Within HSE06, tetragonal ordered Cd0.5Zn0.5S in P-4m2 is found to have a theoretical energy gap of 2.5 eV.